{"formula": "transition state of the gas-phase protolysis Ni(CH2CHCH2)Cp + PH3 → Ni(PH2)Cp + CH3CHCH2", "case": "via the spin-triplet route", "xc": "ωB97X-D3(BJ)", "Ni-C distance (breaking bond) [angstrom]": 2.16, "bond order (Mayer) of the Ni–C bond undergoing cleavage": 0.71, "H-P distance (breaking bond) [angstrom]": 1.69, "bond order (Mayer) of the H–P bond undergoing cleavage": 0.51, "forming Ni–P bond length [angstrom]": 2.29, "MBO(Ni···P) for the bond being formed": 0.77}